First-principles data

Calculations on the strontium calcium titanium oxide Sr2CaTi3O9 (Cmmm, no. 65) (+2% [010] uniaxial strain) with LDA yield a lattice constant a of 5.406 Å, a lattice constant b of 16.63 Å, a lattice constant c of 3.830 Å, a density of 4.851 g/cm³, a mean distance to the nearest neighbour of 2.081 Å and a shortest distance from Ca to its first shell of neighbours of 2.703 Å.
With LDA, we obtain for the hafnium titanium oxide HfTiO4 (I4_1md, no. 109) ((001) in-plane biaxial strain of +2.25%, no out-of-plane cell relaxation) a calculated smallest direct gap of 2.494 eV.
With LDA, we obtain for the Ti-In compound TiIn (P-6m2, no. 187) a density of states within about 0.2 eV of the Fermi level of 1.559 states/eV per atom, a mean Fermi velocity of 2.414 10⁵ m/s and a largest spin moment on one atom of 0.002 μB.
Calculations on SnGeS3Se (Ima2) (on the lattice of SnPtS3Se) with r2SCAN yield a mean distance to the nearest neighbour of 2.481 Å and a mean distance from the Ge site to its 6 nearest neighbours of 2.477 Å.
Calculations on CoNiGeSi (P4mm) (+1.5% biaxial strain in the (100) plane) with LDA yield a density of states within about 0.2 eV of the Fermi level of 0.493 states/eV per atom, a mean Fermi velocity of 3.370 10⁵ m/s, an energy relative to the unstrained cell of 2.041 meV/atom and a mean in-plane stress, positive in tension of 1.900 GPa.
Calculations on Al4PN3 (P-43m, no. 215) with WC yield a volume of 13 Å³/atom.
Calculations on InGaPAs (R3m) (+0.5% biaxial strain in the (0001) plane) with PET-OMat-S (machine-learned potential) yield an energy relative to the unstrained cell of 0.532 meV/atom and a mean in-plane stress, positive in tension of 0.665 GPa.
With PET-OMAD-S (machine-learned potential), we obtain for Lu2Ru2GeSi (Pmn2_1, no. 31) a lowest optical phonon at the zone centre (negative if imaginary) of 84.88 cm⁻¹.
Calculations on Pt4GeV (P-6m2, no. 187) (under biaxial strain of +1.2% in the (0001) plane) with LAK yield a net moment of 0.3 μB/atom.
With r2SCAN+D3(BJ), we obtain for the mercury bromide HgBr (I4/mmm, no. 139) (-0.8% [100] uniaxial strain) a mean electron mass of 0.35 m_e.
Calculations on MgFBr (P6_3/mmc, no. 194) (+1.2% [1-100] uniaxial strain) with PBEsol yield a hole mass (harmonic mean over directions) of 1.558 m_e, an energy relative to the unstrained cell of 0.028 meV/atom and a uniaxial stress, positive in tension of 0.047 GPa.
With GW (G0W0@PBE), we obtain for cubic SrZrO3 (Pm-3m) a calculated smallest direct gap of 5.240 eV.